| compound | symmetry | theory | formation energy [eV/atom] |
|---|---|---|---|
| triclinic Ba$_5$SrPb$_2$Ti$_3$SnO$_{18}$ | P1 | r²SCAN | -2.73 |
| LiMg2Ni3 | P63/mmc | r²SCAN | -0.09 |
| monoclinic sodium tantalum gallium phosphide (Na$_{10}$TaGaP$_6$) | Pc | r²SCAN | -0.61 |
| tetragonal thorium ruthenium germanide (ThRu$_4$Ge$_2$) | P4$_2$/mnm | r²SCAN | -0.44 |
| orthorhombic lanthanum dysprosium aluminum oxide (LaDy$_5$Al$_6$O$_{18}$) | Pmc2$_1$ | r²SCAN | -3.65 |
| triclinic silver mercury aluminum oxide (Ag$_6$HgAl$_6$O$_{13}$) | P$\bar{1}$ | r²SCAN | -2.01 |
| hexagonal TiNi$_2$Cu intermetallic | P6$_3$/mmc | r²SCAN | 0.01 |
| monoclinic KLiCuPO$_4$ | C2 | HSE06 | -1.99 |
| cubic Cs$_3$Mo$_{12}$O$_{36}$(AsO$_4$) | I23 | r2SCAN+U | -1.97 |
| CaMgW2O8 | P21/c | HSE06 | -2.52 |
| rhombohedral BiSb$_3$Te$_3$ | R$\bar{3}$m | r2SCAN+rVV10 | -0.14 |
| trirutile Cr$_2$WO$_6$ | - | r²SCAN | -2.40 |
| PtZn | F-43m | r2SCAN+rVV10 | 0.43 |
| Ti2IrAu2 | I4/mmm | r²SCAN | -0.61 |
| cubic Sm$_4$IrGa$_{12}$ intermetallic | Im$\bar{3}$m | r²SCAN | -0.67 |
| CaPtSn2 | Immm | r²SCAN | -0.76 |